First-principles data

According to r2SCAN+rVV10, a-GaGeSe (atomic ratio Ga:Ge:Se = 22:15:63) (remark: a learned potential made the glass; its conductivities tend to be high) has an amorphous limit of thermal conductivity (Cahill–Pohl) at room temperature of 0.34 W/(m·K), a Cahill-Pohl minimum thermal conductivity at high temperature of 0.35 W/(m·K), a longitudinal speed of sound of 2.74 km s⁻¹ and a shear wave velocity of 1.54 km s⁻¹. At the r2SCAN with HSE06's shift level, a-GeSbTeSe (atomic ratio Ge:Sb:Te:Se = 27:10:29:34) (remark: a learned potential made the glass; this method failed a lab check: Tauc gap, between like materials) shows a computed E_g (Tauc) of 0.897 eV. At the r2SCAN+rVV10 level, amorphous Si–Sb–Te (21 at.% Si, 13 at.% Sb and 66 at.% Te) (remark: a learned potential made the glass) shows a Born effective charge averaged over Sb atoms of 2.68 e, a Born effective charge averaged over Si atoms of 1.90 e and a Born effective charge averaged over Te atoms of -1.17 e. According to r2SCAN+rVV10, a-Al–Nb–O (26.4 at.% Al, 9.7 at.% Nb and 63.9 at.% O) (remark: a learned potential made the glass; this method failed its lab check; its conductivities tend to be low) has an Allen–Feldman thermal conductivity κ_AF at T = 600 K of 1.40 W/(m·K).